First-principles data

When I_{Te} (9-fold site) in W₃TaS₆Te₂ [P3m1] (1 out of 6) is calculated with PBE+D3(BJ) (remark: doubtful), the near-Fermi-level density of states (DOS, window half-width ≈ 0.4 eV) is 0.186 states/eV per atom.
We ran hybrid DFT (HSE06) on V_{Cd}⁰ (next to 4 S) in ordered CdS₀.₅Se₀.₅ [P3m1] (cell size N_atoms = 32) (remark: doubtful: the moment doesn't fit the electron count, so bands are partly filled on this k-mesh) and found that its calculated maximum bandgap in the neighbourhood of the Fermi energy is 1.593 eV, its calculated E_gap (HOMO-LUMO) is 0.000 eV, its total magnetic moment per cell is 1.011 Bohr magnetons and its maximum site-projected spin moment is 0.232 Bohr magnetons.
We ran DFT (LDA) on NiCr₃Sb₄ [P3̄m1] and found that its near-Fermi-level density of states (DOS, window half-width ≈ 0.2 eV) is 0.757 states/eV per atom, its spin polarization near EF is -8.97 % and its maximum site-projected spin moment is 2.650 Bohr magnetons.
When the Ga₄P₂AsSb (112̄0) surface [R3m] (thickness t = 8.0 Å) is calculated with DFT (r2SCAN), the EA is 4.02 eV.
When the magnesium germanium diphosphide (010) surface [Pna2₁] (thickness t = 8.2 Å) is calculated with PBE+D3(BJ), the EA is 3.87 eV.
We ran DFT (LDA) on Br_{Cl} in α-beryllium dichloride (1 out of 20) (remark: doubtful: it includes the strain energy of another functional's geometry) and found that its substitutional energy is 0.48 eV.
We ran DFT (PBEsol) on the NiPdSi₂ (100) surface [Pmn2₁] (thickness t = 10.2 Å) and found that its work function φ is 4.77 eV.
We ran SevenNet-0 (machine-learned potential) on V_{S}⁰ (site 8 of 8) in Nb₂HfSnS₈ [P3m1] (48-atom cell, chemical potentials of the pure elements) (remark: doubtful: it includes the strain energy of another functional's geometry) and found that its energy of formation is 0.93 eV.
We ran DFT (PBEsol) on the Ge₃C (112̄0) surface [P3m1] (thickness t = 7.2 Å) and found that its EA is 4.36 eV.
When GaNi₃ [Pm3̄m] is calculated with DFT (PBE), the volume per atom is 11.5 Å³ per atom.
When Mo₂W [P3̄m1] is calculated with LDA (VWN), the near-Fermi-level density of states (DOS, window half-width ≈ 0.4 eV) is 0.620 states/eV per atom.
When the delafossite CoPtO₂ (112̄0) surface (thickness t = 7.0 Å) is calculated with DFT (PBEsol), the work function φ is 4.61 eV.
When the Pt₃Sc₂Si₂ (010) surface [Pbam] (thickness t = 13.1 Å) is calculated with vdW-DF-cx, the work function φ is 3.48 eV.
When a neutral N vacancy in theta-TaN [P-6m2] (36-atom cell, N-rich) is calculated with DFT (PBEsol), the energy of formation is 5.22 eV.
When Pb_{In} in Al₂GaInSb₄ [P1] (1 out of 4) is calculated with MACE-MPA-0 (machine-learned potential), the substitutional energy is 0.65 eV.
We ran DFT (LDA) on a neutral Al-on-Ga antisite (next to 3 As and 1 P) in Al3Ga2P3As2 [Cm] (30-atom cell) (remark: doubtful) and found that its calculated maximum bandgap in the neighbourhood of the Fermi energy is 1.277 eV.
When Al2TaNbO8 [P2] is calculated with DFT (PBE), the effective mass of electrons is 1.88 m_0.
When C_{N} (next to 3 Ta and 3 V) in VNbTaN₃ [P3m1] (1 out of 12) is calculated with DFT (LDA) (remark: doubtful), the near-Fermi-level density of states (DOS, window half-width ≈ 0.4 eV) is 0.236 states/eV per atom.
We ran DFT (PBE) on V_{C}⁰ in CSi₃ [Fmm2] (supercell size: 32 atoms, chemical potential limit: C-rich) and found that its energy of formation is 0.58 eV.
When the GaInPAs (112̄0) surface [P3m1] (thickness t = 6.2 Å) is calculated with DFT (PBE), the mean nearest-neighbour (NN) spacing is 2.438 Å, the slab thickness between the outermost nuclei is 4.580 Å and the min. internuclear distance is 2.326 Å.
When the (11-20) surface of NaCrSSe [R3m] (7.4 Å film) is calculated with DFT (PBE), the net magnetization is 0.75 Bohr magnetons per atom.
When the Th2S3-type dititanium trioxide (001) surface (thickness t = 8.1 Å) is calculated with LAK, the work function φ is 3.48 eV. In the lab, Ti2O3 (R-3c) shows a work function of 3.9 eV (single crystal, (10-12) face, UHV cleaved).
When the (11-20) surface of Al3NPAs [P3m1] (5.5 Å film) is calculated with PET-OMAD-S+D3(BJ) (machine-learned potential), the specific surface energy is 0.94 J/m2.
When a neutral O interstitial in LaYCl6 [P-6] (24-atom cell, from the pure elements) is calculated with MACE-MPA-0+D3(BJ) (machine-learned potential), the energy of formation is 0.27 eV.